Simulation summary

Q: What does rev-vdW-DF2//r2SCAN+rVV10 give for pyridine adsorbed on GaN(0001), with H on three in four of the top Ga atoms (coverage 0.95 per nm², intact) (remark: not checked against measurements; the slab has an unscreened polarization field; at best metastable, as a reacted form is lower in r2SCAN+rVV10; a bond of the surface opens)?
A: The ΔE_ads (negative means binding) is -1.49 eV.

Task: estimate the rev-vdW-DF2//r2SCAN+rVV10 result for NF3 on Si(111) whose top Si atoms each carry one CH3 (coverage 0.87 per nm², intact) (remark: not checked against measurements).
Answer: ΔE_ads (negative means binding) -0.11 eV

Q: What does rev-vdW-DF2 give for O3 adsorbed on Ir(211) precovered with 1.6 (Cp) per nm² (1.82 nm² cell) (remark: this method missed its lab check on clean surfaces; includes a transfer of charge that depends on the cell, and is probably overstated; an adsorbed state may be short-lived; only a state on top of the layer, and a chemisorbed one may have been missed; it may split as it lands)?
A: The binding energy to the surface (negative if bound) is -0.77 eV.

Q: What does r2SCAN+rVV10 in VASP give for SiMe2(NMe2)2 adsorbed on θ-TaN(0001), with a full layer of NH in the places of the next N (coverage 1.12 per nm², intact) (remark: not checked against measurements; may be in another magnetic state; an idealized termination)?
A: The ΔE_ads (negative means binding) is -0.70 eV.